Simulation summary

Ca2AgCu4As3 (space group C222); HSE03; density of electronic states g(E) within roughly 0.4 eV on either side of the Fermi level 0.238 states/eV per atom
Pd3Cu3In2 (space group Pmmm), Pb substituting for In, 1 in 8; GGA-PBEsol; density of electronic states g(E) within roughly 0.4 eV on either side of the Fermi level 0.332 states/eV per atom
intermetallic AuAl₇ (space group Fm3̄m); AM05 (remark: doubtful); density of electronic states g(E) within roughly 0.4 eV on either side of the Fermi level 0.371 states/eV per atom
Ti₈Co₂PdSb₄ (titanium cobalt palladium antimonide) (space group C2); r²SCAN+SOC; density of electronic states g(E) within roughly 0.4 eV on either side of the Fermi level 0.856 states/eV per atom
Ta8Nb2C5 (space group P-1); r²SCAN; density of electronic states g(E) within roughly 0.4 eV on either side of the Fermi level 0.270 states/eV per atom
cubic BaMoO₃, Te on the Mo site, site fraction 1/8; HSE; density of electronic states g(E) within roughly 0.4 eV on either side of the Fermi level 0.239 states/eV per atom
CrPt5As (space group P4/mmm), neutral Pt vacancy (12-fold site), 28-atom cell; HLE17; density of electronic states g(E) within roughly 0.4 eV on either side of the Fermi level 0.730 states/eV per atom; DOS spin polarization near E_F 54.28 %; total magnetic moment per cell 15.87 Bohr magnetons; max. atomic spin moment m_s 3.873 Bohr magnetons
SnGe₅ (tin germanide) (space group P3̄m1), neutral vacant Sn site, 36 atoms per supercell; SG4; density of electronic states g(E) within roughly 0.4 eV on either side of the Fermi level 0.191 states/eV per atom
Z-phase NbCrN, vanadium on the Nb site, 25% V doping; vdW-DF-cx; density of electronic states g(E) within roughly 0.4 eV on either side of the Fermi level 0.459 states/eV per atom
GaSi₃Sn₄Bi₄ (space group Cm); GGA-PBEsol; density of electronic states g(E) within roughly 0.4 eV on either side of the Fermi level 0.517 states/eV per atom; max. Γ phonon freq. (computed cell) 210.2 cm-1
intermetallic MnFe₂Pt₂Ni₅ (space group C2/m), Cr on the Fe site, site fraction 1/6; HSE; density of electronic states g(E) within roughly 0.4 eV on either side of the Fermi level 0.311 states/eV per atom; DOS spin polarization near E_F -20.22 %; total magnetic moment per cell 45.67 Bohr magnetons; max. atomic spin moment m_s 3.892 Bohr magnetons
ordered Hf₀.₂₅Ti₁.₇₅N (space group Imm2); DFT-LDA; density of electronic states g(E) within roughly 0.4 eV on either side of the Fermi level 0.518 states/eV per atom
VF3 (space group Pm-3m); GGA-PBEsol; density of electronic states g(E) within roughly 0.4 eV on either side of the Fermi level 0.589 states/eV per atom; DOS spin polarization near E_F 99.97 %; max. atomic spin moment m_s 1.609 Bohr magnetons
Sr₂Pt₆BP (space group R3̄m), neutral vacant Sr site, 30 atoms per supercell; HSE; density of electronic states g(E) within roughly 0.4 eV on either side of the Fermi level 0.247 states/eV per atom
FeMn₂S₄ (iron manganese sulfide) (space group Cm), neutral Fe-on-Mn antisite defect (4-fold site), 28 atoms per supercell; r²SCAN; density of electronic states g(E) within roughly 0.4 eV on either side of the Fermi level 0.453 states/eV per atom; DOS spin polarization near E_F 44.46 %; total magnetic moment per cell 0.182 Bohr magnetons; max. atomic spin moment m_s 3.948 Bohr magnetons
intermetallic MgRhPdZn (space group F4̄3m), Cd on the Mg site, site fraction 1/8; BEEF-vdW; density of electronic states g(E) within roughly 0.4 eV on either side of the Fermi level 0.316 states/eV per atom